Computed values

[LAK] Pd3FePt4 (P4/mmm, No. 123): magnetic moment = 0.74 Bohr magnetons per atom
[TPSS] Mo2CrPtN (P4/mmm, No. 123): magnetic moment = 0.19 Bohr magnetons per atom